Computed values

CdHfN₂ in P3m1 by HISS => volume 13 Å³/atom
CuIn₂SbSe₂ in I4̄m2 by GGA-PBEsol => formation energy -0.2 eV/atom